1. trigonal Zr2Pt2Se5Te3 (space group No. 156): r2SCAN+D3(BJ) mean density of states in a window of roughly ±0.4 eV centred on EF 0.275 states/eV per atom
2. monoclinic Ti5VC6 (space group No. 12), on the lattice of Hf5VC6: PBEsol mean density of states in a window of roughly ±0.4 eV centred on EF 0.324 states/eV per atom